formula, case, functional, remark, result
V_Si on the Si/Zr-terminated (101) surface of CuAl2-type Zr2Si, "non-reconstructed surface, lowest-γ termination", PBEsol, the same calculation in r2SCAN missed its lab check on pure metals' adatoms; this ideal face wouldn't be stable in equilibrium; the path runs obliquely to this direction, "E_m (∥ [-1-11]) 2.11 eV; sum of formation and migration energies for diffusion along [-1-11], stoichiometric composition at 300 °C 3.32 eV; migration energy perpendicular to [-1-11] 2.11 eV; diffusion activation energy normal to [-1-11], including the defect formation energy, for the stoichiometric crystal at 300 °C 3.32 eV"
elementary step CHCHC* → CHC* + CH* on the Ru/Si-terminated (110) surface of RuSi in the CsCl structure type, -, rev-vdW-DF2, not checked against measurements, "reaction energy relative to isolated adsorbed species, without coadsorbate interactions 0.96 eV"
Si, "defect pair of substitutional tin and a hydrogen interstitial, charge 0, spin 1/2, about C3v symmetry, nucleus: Si with 3 Si at 2.34 to 2.35 Å and 1 Sn at 2.55 Å, 2.55 Å from the atom with the most spin, mean of 3 alike", HSE06, this charge is never the stable one; sensitive to the k-mesh; the isotropic part lacks core polarization, eigenvalue of A(²⁹Si) closest to zero 0.03 MHz; middle principal silicon-29 HFC value by magnitude -1.02 MHz; largest-magnitude principal value of the ²⁹Si hyperfine tensor -12.1 MHz
the aqueous cleavage of the Ge-O bond of Ge(OH)3-OSiH3 (a cluster model of SiGe's oxide) by HCl, "3 further explicit waters, etchant at 1 mol/L, its parts already together, associative path", r2SCAN-D4/SMD//B3LYP-D4, this method missed its lab check, "free energy of activation ΔG_act (25 °C, max. rise from reactants or any prior minimum) 35.0 kJ/mol; log10 of the pseudo-first-order Eyring rate constant per bond in s⁻¹ at 25 °C and 1 mol/L preassociated etchant 6.7"
the gas-phase reaction Cd(OiPr)2 → Cd(OH)(OiPr) + propene, -, ωB97M(2)//PBE0-D3(BJ), not checked against measurements, reaction enthalpy at 298 K 62.6 kJ/mol
elementary step CH2C(O)CC(CH)O* + O* → CH2C(O)CC(C)O* + OH* on Mo(110), -, r2SCAN+rVV10//rev-vdW-DF2, not checked against measurements, "reaction energy relative to isolated adsorbed species, without coadsorbate interactions 0.74 eV"
Mo_Al defect 4.7 Å below the Al(111) surface, -, r2SCAN+rVV10 on rescaled rev-vdW-DF2 geometries, the same calculation in rev-vdW-DF2 missed its lab check on pure metals, substitution energy of Mo for Al relative to bulk Mo and bulk Al -1.00 eV
bare Rh(111), "N atom (in H3N2; bonded to H and N, and to 2 Rh of the surface) of the adsorbed product of the step N2H4 → NHNH2* + H* (N2H4 dissociates at a bond to H), coverage 1.01 per nm²", r2SCAN on r2SCAN+rVV10 geometries, the product may have lower forms, "ground-state Bader charge of N -0.70 e; N Bader charge (core-hole state, incl. hole charge) -0.81 e; adsorbate's uptake of Bader electrons in response to core ionisation (overstates the charge transfer) 0.72"
"clean Si(001)-2×1, strained by −3.0% in its plane", "reaction Ga (second layer) + Si (top layer) → Ga (top layer) + Si (second layer) (direct exchange between the top two layers; the two bonded atoms swap places directly, with no adatom or vacancy to help), 2.22 nm² cell", transition-state theory on RPBE//r2SCAN+rVV10, not checked against measurements, "lg(k/s⁻¹), intermediate → TS, at 400 °C 8.5; lg(k/s⁻¹), intermediate → TS, at 600 °C 9.6; lg(k/s⁻¹), intermediate → TS, at 800 °C 10.3; lg(k/s⁻¹), intermediate → TS, at 1000 °C 10.8"
one Nb atom on free-standing monolayer h-BN with a six-atom hole (one ring) whose 6 rim atoms each carry one H, -, RPBE on r2SCAN+rVV10 geometries, the same calculation in r2SCAN+rVV10 missed its lab check, "binding energy at the most stable site, relative to the free atom (positive = bound) 0.93 eV; E_TS − E_free atom for penetration through the sheet -0.49 eV; ΔE_min (ref. adatom on pristine sheet) -0.47 eV; energy relative to an adatom on the pristine sheet at the transition state for passing through -0.02 eV"
gaseous CFBr2, name: dibromofluoromethyl radical, ωB97X-D3(BJ), -, harmonic wave number ν̃ of vibration 1 of 6 in order of increasing energy 178 cm-1; harmonic wave number ν̃ of vibration 2 of 6 in order of increasing energy 319 cm-1; harmonic wave number ν̃ of vibration 3 of 6 in order of increasing energy 381 cm-1; harmonic wave number ν̃ of vibration 4 of 6 in order of increasing energy 490 cm-1; harmonic wave number ν̃ of vibration 5 of 6 in order of increasing energy 863 cm-1; harmonic wave number ν̃ of vibration 6 of 6 in order of increasing energy 1192 cm-1
product complex of the gas-phase reaction Al(CH3CH(CH3)O)(CH3)2 + Si(OCH3)(OSiH3)3 → Al(CH3O)(CH3)2 + Si(OSiH3)3(OCH(CH3)2), singlet; second reactant: a molecular model of a methoxy group; surface modeled: silica, r2SCAN-D4//ωB97X-D3(BJ), not checked against measurements, ΔH(298 K) relative to separated reactants -105.9 kJ/mol